DFT results

Within RPBE//rev-vdW-DF2, the CHCCHCCHO + O → CHCCHCCO + OH reaction with all species adsorbed on Rh(100) is found to have a transition-state energy relative to the separately adsorbed reactants of 1.01 eV.